DFT results

formula, space group, case, method, remark, result, lab value
α-Al2O3, R-3c, "Sr on Al's site, charge -1, Sr relaxed off the site, no free-carrier scattering, 1e20 defects/cm³, averaged over directions", PBEsol (partly with r²SCAN force constants) + T-matrix and Boltzmann transport, the same calculation in r2SCAN missed its lab check on dopants that give free carriers; the defect's scattering is probably a little low, κ_ph at T = 200 K 41.6 W/m·K; κ_ph at T = 400 K 19.5 W/m·K; κ_ph at T = 600 K 13.5 W/m·K, -
cubic aluminum arsenide, -, "substitutional Sn on the Al site, charge +1, no free-carrier scattering, 1e20 defects/cm³", r²SCAN + T-matrix and Boltzmann transport, this method missed its lab check on dopants that give free carriers; the defect's scattering is probably a little low, κ_ph at T = 200 K 53.6 W/m·K; κ_ph at T = 400 K 31.5 W/m·K; κ_ph at T = 600 K 22.5 W/m·K, -
beta-silicon carbide, -, "substitutional La on the Si site, neutral, 1 unpaired electron, 1e20 defects/cm³", PBEsol (partly with r²SCAN force constants) + T-matrix and Boltzmann transport, "the same calculation in r2SCAN missed its lab check; leaves out scattering by the defect's spin or reorientation; may not be converged in the phonon mesh; from a small supercell, whose images affect the defect strongly; sensitive to a small gap between the defect's levels", κ_ph at T = 200 K 131 W/m·K; κ_ph at T = 400 K 105 W/m·K; κ_ph at T = 600 K 82.5 W/m·K, -
beta-gallia, "C2/m, no. 12", "substitutional Zr on the Ga site, octahedral Ga site, charge +1, no free-carrier scattering, 1e20 defects/cm³, averaged over directions", r²SCAN + T-matrix and Boltzmann transport, this method missed its lab check on dopants that give free carriers; the defect's scattering is probably a little low, κ_ph at T = 200 K 25.2 W/m·K; κ_ph at T = 400 K 12.0 W/m·K; κ_ph at T = 600 K 7.98 W/m·K, -
zinc blende boron nitride, -, "substitutional C on the B site, charge -1, C relaxed off the site, no free-carrier scattering, 1e20 defects/cm³", r²SCAN + T-matrix and Boltzmann transport, this method missed its lab check on dopants that give free carriers; the defect's scattering is probably a little low, κ_ph at T = 200 K 918 W/m·K; κ_ph at T = 400 K 354 W/m·K; κ_ph at T = 600 K 276 W/m·K, -
zinc-blende GeSi, F-43m, "B on Ge's site, ordered model, charge -1, no free-carrier scattering, 1e20 defects/cm³", PBEsol (partly with r²SCAN force constants) + T-matrix and Boltzmann transport, "the same calculation in r2SCAN missed its lab check on dopants that give free carriers; the real, disordered material conducts heat much less well", κ_ph at T = 200 K 96.8 W/m·K; κ_ph at T = 400 K 51.8 W/m·K; κ_ph at T = 600 K 35.7 W/m·K, -
carbon, "Fd3̄m, no. 227", -, HSE06 (partly with r²SCAN force constants) + Boltzmann transport (3- and 4-phonon and isotope scattering), only informally compared with measurements, κ_ph at T = 200 K 5780 W/m·K; κ_ph at T = 300 K 2620 W/m·K; κ_ph at T = 400 K 1750 W/m·K; κ_ph at T = 600 K 1080 W/m·K, thermal conductivity = 2000 W/(m K) (diamond)
zinc blende indium(III) phosphide, "F4̄3m, no. 216", "substitutional Al on the In site, neutral, 1e20 defects/cm³", HSE06 (partly with r²SCAN force constants) + T-matrix and Boltzmann transport, the same calculation in r2SCAN missed its lab check, κ_ph at T = 200 K 52.0 W/m·K; κ_ph at T = 400 K 28.8 W/m·K; κ_ph at T = 600 K 19.4 W/m·K, -